DFT results

| formula | space group | system | functional | remark | result |
|---|---|---|---|---|---|
| ordered GaAs0.25Sb0.75 | Amm2, No. 38 | ε_[010] = -1%, uniaxial | SevenNet-0+D3(BJ) (machine-learned potential) | - | volume 27.1 Å³ per atom |
| MnPb4S2Te3 | C2/m, No. 12 | (001)-plane biaxial strain: +2% | DFT-PBE | - | net magnetization 0.50 Bohr magnetons per atom |
| ordered ZnS0.4Se0.4Te0.2 | Imm2, No. 44 | - | GLLB-SC | doubtful | harmonic mean of the directional hole effective masses 0.425 m_0 |
| BaB2ZrO6 | R-3, No. 148 | (0001)-plane biaxial strain: -3% | PW91 | - | calculated band gap Eg 4.70 eV |